Calculations on KPrS2O8 (P-1) (at 300 K) with DFT (r2SCAN) yield a phonon frequency at which cumulative κ_lat reaches 50% of the total of 46 1/cm and a phonon frequency at which cumulative κ_lat reaches 90% of the total of 172 1/cm.
With r²SCAN+rVV10, we obtain for SnAg2Cl6 (R-3) an Ag-projected ⟨ωph⟩ of 64 1/cm, a Sn-projected ⟨ωph⟩ of 153 1/cm and a Cl-projected ⟨ωph⟩ of 178 1/cm.